Formula	Symmetry	Theory	Result
Li5NBr2	Immm	r2SCAN	one-dimensional rms displacement of Li atoms at 0 K 0.097 angstrom; one-dimensional rms displacement of N atoms at 0 K 0.063 angstrom; one-dimensional rms displacement of Br atoms at 0 K 0.052 angstrom
BaMgAsF	P4/nmm	r2SCAN	one-dimensional rms displacement of Ba atoms at 0 K 0.039 angstrom; one-dimensional rms displacement of Mg atoms at 0 K 0.057 angstrom; one-dimensional rms displacement of As atoms at 0 K 0.043 angstrom; one-dimensional rms displacement of F atoms at 0 K 0.066 angstrom
ordered In0.5Al0.5Se	I4/mcm	r²SCAN+rVV10	one-dimensional rms displacement of In atoms at 0 K 0.048 angstrom; one-dimensional rms displacement of Al atoms at 0 K 0.053 angstrom; one-dimensional rms displacement of Se atoms at 0 K 0.045 angstrom
CaCu5-type LaCu5	-	r2SCAN	one-dimensional rms displacement of La atoms at 0 K 0.039 angstrom; one-dimensional rms displacement of Cu atoms at 0 K 0.046 angstrom
Cs2HfS3	Cmcm	r²SCAN+rVV10	one-dimensional rms displacement of Cs atoms at 0 K 0.051 angstrom; one-dimensional rms displacement of Hf atoms at 0 K 0.035 angstrom; one-dimensional rms displacement of S atoms at 0 K 0.061 angstrom
ZnO	F-43m	r2SCAN	one-dimensional rms displacement of Zn atoms at 0 K 0.043 angstrom; one-dimensional rms displacement of O atoms at 0 K 0.054 angstrom
K4MnBr6	R-3c	r²SCAN+U+rVV10	one-dimensional rms displacement of K atoms at 0 K 0.069 angstrom; one-dimensional rms displacement of Mn atoms at 0 K 0.053 angstrom; one-dimensional rms displacement of Br atoms at 0 K 0.054 angstrom
LiCuF4	P2_1/c	r2SCAN	one-dimensional rms displacement of Li atoms at 0 K 0.105 angstrom; one-dimensional rms displacement of Cu atoms at 0 K 0.042 angstrom; one-dimensional rms displacement of F atoms at 0 K 0.066 angstrom